| crystal | space group | case | method | result | lab value |
|---|---|---|---|---|---|
| B3P2As | I-4m2 | - | r²SCAN0 | computed widest gap near the Fermi level 2.616 eV; computed gap between filled and empty levels 2.616 eV | - |
| TiNbCN | #123 | v_Nb[0], 32 atoms/cell | DFT-PBEsol | density of states within about 0.4 eV of the Fermi level 0.374 states/eV per atom | - |
| InSb-I | - | (110) surface, 9.4 Å thick | HSE03 | electron affinity 3.72 eV | electron affinity 4.59 eV (single crystal, (110) face, photoelectric threshold minus gap) |
| NiO | #166 | Au_Ni, 1 of 14 replaced | DFT-PBEsol | substitution energy 3.15 eV | - |